DFT results

crystal & space group & case & functional & remark & result \\
\hline
Mo & Im-3m, cubic & substitutional titanium, 108 atoms in the defect-free supercell & DFT-r2SCAN & - & q_Bader(Ti) 1.21 e; nearest Ti–Mo separation 2.75 Å; Ti off-site displacement 0.00 Å; CN(Ti) 8; relaxation volume ΔV_rel -0.2 Å^3; isotropic elastic dipole P_iso -0.3 eV \\
gas-phase ion-pair formation e⁻ + SiMe2(CF3) → SiMe2⁺ + CF3⁻ + e⁻ & - & - & PBE0-D3(BJ)//ωB97X-D3(BJ) & not checked against measurements & minimum energy thermochemically required for the reaction at 0 K 8.81 eV \\
diamond-cubic Ge & Fd-3m & As on Ge's site, charge +1 & DFT-HSE06 & - & As self-force constant (same in all directions) 11.2 eV/Å² \\
α-cristobalite SiO2(101) with 4.9 Q³ silanols/nm² & - & Cl atom (in Cl2HHfO2; bonded to Hf; one of 2 alike) of the adsorbed product of the step O-HfCl3* + H2O2 → O-HfCl2(OOH)* + HCl (earlier: HfCl4 binds at O-H and loses Cl as HCl), 0.61 nm⁻² coverage & r²SCAN ΔSCF on r²SCAN+rVV10 geometries & its lab check passed, but had no case like this; the product may have lower forms & Cl 2p3/2 XPS peak position on a binding-energy scale zeroed at the adsorbate-free surface's vacuum level and calibrated with one measured line 204.81 eV \\
the gas-phase dissociation Ti(allyl)Cl3 → TiCl3 + allyl & - & - & r²SCAN-D4//ωB97X-D3(BJ) & not checked against measurements & BDE(0 K) 1.84 eV \\
fluorinated β-Ga2O3(010), with 2.9 terminal F and 8.7 bridging F per nm² & - & surface Ga atom (bonded to 2 O and 3 F; 1.2 Å below the surface's top heavy atom; one of 4 alike) & r²SCAN ΔSCF on r²SCAN+rVV10 geometries & its lab check passed, but had no case like this; the surface is metastable, as it has a lower form & Ga 2p3/2 CLS relative to the substrate component 1.01 eV; Ga 2p3/2 CLS in the initial-state approximation, relative to the substrate peak 0.51 eV; final-state (screening) contribution to the Ga 2p3/2 binding energy shift from the substrate line 0.50 eV \\
2H-WSe2 (P63/mmc) with a substitutional As_Se density of 3.2×10²⁰ cm⁻³ (1% of the Se sublattice) & - & layered bulk crystal, periodically repeated neutral dopants, lattice parameters fixed at the undoped r2SCAN+rVV10 values & r²SCAN on r²SCAN+rVV10 geometries & not checked against measurements & SOC-induced change in E_VBM − EF (undoped host, rigid-band approximation, same hole concentration) -0.033 eV \\
the 180° domain wall on (11-20) in wurtzite CdSe & - & the armchair inversion boundary, at +3% biaxial strain across the polar axis & DFT-r2SCAN & not checked against measurements & DW energy 81.4 mJ/m²; domain-wall migration barrier per unit area 70.4 mJ/m²; polarization change across the domain wall 88.5 μC cm⁻² \\
amorphous In-Ga-Zn oxide (In:Ga:Zn = 1:2:1) & - & In atom (neighbours O at 2.06, 2.10, 2.12, 2.16, 2.40 and 2.64 Å; nearest metal Ga at 3.18 Å; 4.85 Å from the defect) at an O vacancy (charge +1; the missing O was bonded to 1 In, 1 Ga and 1 Zn; nearest metals Ga at 1.9 Å, Zn at 2.0 Å, In at 2.9 Å, Ga at 3.1 Å and Ga at 3.2 Å) & HSE06 on r²SCAN geometries & a learned potential made the glass; this form is never the stable one in HSE06 & s-like net spin within the atom's PAW radius 0.002 electrons; p-orbital spin population in the atom's PAW sphere 0.001 electrons; l = 2 spin population in the atom's PAW augmentation sphere 0.001 electrons \\
amorphous indium gallium oxide with an atomic In:Ga ratio of 1:5 & - & Ga atom (bonded to 4 O; 2.46 Å from the defect) at interstitial H (charge +1; as a hydroxyl; nearest metals Ga at 2.5 Å, Ga at 2.5 Å, Ga at 2.7 Å, Ga at 2.8 Å and Ga at 3.1 Å) & HSE06 on r²SCAN geometries & such values missed their lab check; a learned potential made the glass & nuclear quadrupole coupling constant C_Q of ⁷¹Ga -17.3 MHz \\
bare, unpassivated amorphous InGaZnO4 & - & As atom (bonded to 3 H, and to Zn of the surface) of intact adsorbed AsH3, 0.86 nm⁻² coverage & HSE06 ΔSCF on r²SCAN+rVV10 geometries & its lab check passed, but had no case like this; one small patch, and a learned potential made the glass; its calibration, in a metal, may not carry over & As 3d5/2 XPS peak position on a binding-energy scale zeroed at the adsorbate-free surface's vacuum level and calibrated with one measured line 49.77 eV \\
the aqueous cleavage of the Si-F bond of Si(OSiH3)(OH)2-F (a cluster model of fluorinated SiO2) by water & - & 3 further explicit waters, in pure water, associative path & DLPNO-CCSD(T)/CBS//B3LYP-D4 plus ωB97M-V/SMD solvation & this method missed its lab check & ΔG‡(25 °C, largest rise from reactants or any earlier minimum) 84.4 kJ/mol; log10 of the per-bond transition state theory rate in s⁻¹ at 25 °C in pure H2O -2.0 \\
bimolecular surface reaction of RuOF4 and BH2 adsorbates to RuOF3 and BH2F adsorbates on the (0001) face of ruthenium & - & - & rev-vdW-DF2 & - & stretched Ru-F bond length in the TS geometry (bond breaking) 2.30 Å; length of the forming F-B bond in the transition state 2.14 Å; abs(ν_imag) at the TS, rigid slab 148 cm-1; net Bader charge of the adsorbate at the transition state -1.56 e; zero-point energy correction to the forward activation energy -0.01 eV \\
polar orthorhombic (Pca21) ZrO2 with Co on 3.12% of the cation sites and compensating vacancies on 1.56% of the O sites & - & stress-free, one quasi-random Zr31CoO63 cell & DFT-HSE06 & not checked against measurements; the cell is held, and may deform if free & orientationally averaged ε∞ 4.65 \\
amorphous Si3N4 with 4.3 F and 4.3 NH per nm² & - & etch step (*N)3SiF + HF(g) → (*N)2SiF2 + *NH (HF breaking the Si-N back bond), at the Si that starts bonded to F at 1.58, N at 1.73, N at 1.77 and N at 1.80 Å, whose 1.80 Å bond breaks, 1.16 nm² cell & transition-state theory on RPBE//r²SCAN+rVV10 & r2SCAN+rVV10 missed its lab check on barriers; its edge-sharing tetrahedra may be unusually reactive; one patch of a glass that a learned potential made; one site of one small amorphous model; the surface is metastable, as it has a lower form & log10 of the elementary-step rate per free surface site in s⁻¹ from the gas at p = 1 Torr and T = 25 °C -14.0; log10 of the elementary-step rate per free surface site in s⁻¹ from the gas at p = 1 Torr and T = 250 °C -7.0; log10 of the elementary-step rate per free surface site in s⁻¹ from the gas at p = 1 Torr and T = 600 °C -3.2; log10 of the forward rate constant (s⁻¹) at 25 °C, starting from the adsorbed reactant -7.9; log10 of the forward rate constant (s⁻¹) at 250 °C, starting from the adsorbed reactant 0.5 \\
gas-phase reaction GeH3(SH) → GeH2 + H2S & - & - & transition-state theory on PBE0-D3(BJ) & not checked against measurements; the saddle lies below the separated products & log10 of the high-pressure-limit unimolecular rate constant k∞ in s⁻¹ at 200 °C -7.9; log10 of the high-pressure-limit unimolecular rate constant k∞ in s⁻¹ at 300 °C -4.2; log10 of the high-pressure-limit unimolecular rate constant k∞ in s⁻¹ at 400 °C -1.5 \\
single Li atom on freestanding 1T-TiS2 monolayer with two S vacancies at nearest sites on opposite faces & - & relaxed adsorption geometry & r²SCAN+rVV10 & this method missed its lab check & out-of-plane distance from the center plane of the sheet 2.74 Å \\
bare Si(001) slab with the (2×1) reconstruction & - & band of the antisymmetric stretch of H bonded to two Si (one mode per cell) at the reacting site after the step Si2H6(g) → Si2H5* + H* (at the two atoms of one dimer (bare Si and bare Ge)), 2.4 nm² supercell & rev-vdW-DF2 & not checked against measurements; the product may have lower forms & IR intensity per cell from the dynamic dipole normal to the surface 84 km/mol \\
CH2C(CH)O(ads) on NiSi2(111) with Si termination & - & - & r²SCAN+rVV10//rev-vdW-DF2 & the same calculation in rev-vdW-DF2 missed its lab check & formation energy w.r.t. CH4(g) + H2O(g) + H2(g) 3.43 eV \\
2H-AlN & - & palladium substituting for aluminum & DFT-HSE06 & less sure for a partly filled d or f shell; a charge may not be stable; the host's gap may be too narrow & ε(2+/1+) − Ev 0.15 eV; Ec − ε(2+/1+) 5.44 eV \\
non-polar orthorhombic (Pbcn) HfO2 with In on 12.5% of the cation sites and Nb on 12.5% of the cation sites & - & stress-free, one quasi-random Hf24In4Nb4O64 cell & HSE06 on r²SCAN+rVV10 geometries & not checked against measurements & energy above the polar orthorhombic phase (Pca2_1) -45.4 meV per formula unit \\
N on O's site in amorphous In-Ga-Zn oxide (In:Ga:Zn = 2:1:2) & - & at an O site originally bonded to Zn at 1.88 Å, Ga at 2.07 Å, In at 2.16 Å, In at 2.34 Å & DD-PBE0 & a learned potential made the glass; not checked against measurements, and a related check on crystals missed; one site in one model & O-vacancy filling reaction energy vs. ½N2 (q_empty = 0, q_filled = -1, EF at CBM, favorable below zero) -0.10 eV; O-vacancy filling reaction energy vs. ½N2 (q_empty = +2, q_filled = -1, EF at CBM, favorable below zero) -0.11 eV \\
polar orthorhombic (Pca21) HfO2 with Mg on 3.12% of the cation sites and compensating vacancies on 1.56% of the O sites & - & (001) film at -1% biaxial strain, one quasi-random Hf31MgO63 cell & DFT (LDA) & not checked against measurements & average clamped static dielectric constant 20.2; out-of-plane static relative permittivity of the film, strain-clamped 21.0; orientationally averaged ε∞ 5.09; εa at fixed strain (static, long axis) 18.1; εb at fixed strain (static) 21.7; εc at fixed strain (static, polar axis) 21.0 \\
hafnon (HfSiO4) & - & silicon vacancy, charge -3, spin 1/2, about Cs symmetry, nucleus: O with 2 Hf at 2.05 to 2.13 Å and 1 O at 2.22 Å, with the most spin & DD-PBE0 on HSE06 geometries & this charge is never the stable one & isotropic hyperfine parameter a for ¹⁷O -70.5 MHz; axial component of the ¹⁷O hyperfine tensor, (A∥ − A_iso)/2 -131 MHz; e²qQ/h for ¹⁷O -14.7 MHz; local spin population from Voronoi analysis 0.874 electrons \\
substrate-free ZrO2 film 6 cation layers thick, cut parallel to the (100) plane of the non-polar Pbcn crystal & - & Miller indices referred to a 5.0 × 5.6 × 5.2 Å cell, under +1.5% biaxial strain, clean surfaces & r²SCAN+rVV10 & not checked against measurements & energy of the corresponding bulk at the same strain with respect to unstrained monoclinic (P21/c) bulk 145.5 meV per cation \\
Cu2O(100) slab with 5.6 bridge-bonded OH per nm² (native Cu oxide model) & - & bis(tert-butylimido)bis(dimethylamido)molybdenum adsorbed, A = 1.43 nm², P = 10 Pa & transition-state theory on HSE06-D3(BJ)//r²SCAN+rVV10 & not checked against measurements & log₁₀ of the equilibrium fractional surface coverage of the undissociated molecule at 250 °C, reactions excluded -3.7 \\
gas-phase reaction SnMe(OH)3 → SnMe(OH)2 + OH & - & - & r²SCAN-D4//PBE0-D3(BJ) & not checked against measurements & enthalpy of bond dissociation at 298 K 367.1 kJ/mol \\
a-In–Ga–Zn–O with cation ratio In:Ga:Zn = 2:3:1 & - & Ga atom (bonded to 5 O at 1.80 to 2.16 Å), non-defective cell, melt-quench realization 1 & HSE06 on r²SCAN geometries & such values missed their lab check; a learned potential made the glass & nuclear quadrupole coupling constant C_Q of ⁷¹Ga -12.6 MHz \\
iridium cluster containing 4 atoms, supported on platinum(111) & - & minimum-energy configuration found, non-reacted with the surface & RPBE & the same calculation in r2SCAN+rVV10 missed its lab check & energy released per atom when isolated adatoms aggregate into the cluster (positive if exothermic) 0.78 eV; detachment energy of one atom to an isolated adatom 1.06 eV; E_f/atom, referenced to the bulk metal 1.44 eV; per-atom atomization energy of the supported cluster, to free atoms and the bare surface 5.09 eV; energy to split into supported clusters of 2 and 2 atoms 1.35 eV \\
biaxially strained (+3.0%) clean Si(001)-(2×1) & - & reaction N (adatom) + Si (top layer) → N (top layer) + Si (adatom) (an adatom's exchange into the top layer), surface cell area 2.51 nm² & rev-vdW-DF2//r²SCAN+rVV10 & not checked against measurements; a bare dimer is flat rather than buckled in some state; on this stretched face a flat dimer may be lower & reaction energy (ΔE_rxn) 0.64 eV \\
ZnO (P63mc) with Sn on 1.39% of the Zn sites (5.9×10²⁰ cm⁻³) & - & periodic array of neutral dopants, at the undoped r2SCAN lattice, site symmetry 3m & DFT-r2SCAN & not checked against measurements & average distance from Sn to its nearest neighbors 2.103 Å; shortest bond length around Sn 2.096 Å; maximum nearest-neighbour distance of Sn 2.123 Å; deviation of the tin position from the ideal site 0.03 Å; mean NN distance dNN of the replaced atom (undoped host) 1.973 Å \\
reaction [Fe(H2O)6]²⁺ + C5H7O2⁻ ⇌ [Fe(C5H7O2)(H2O)4]⁺ + 2 H2O in aqueous solution & - & ligand, in any protonation state: acetylacetonate & PBE0-D3(BJ)/SMD//B3LYP-D4 with 12 explicit outer waters & the same calculation in ωB97M-V/SMD missed its lab check; the method's mean absolute error on like measurements is 2.2 log units & lg K for complex formation at 25 °C 10.4 \\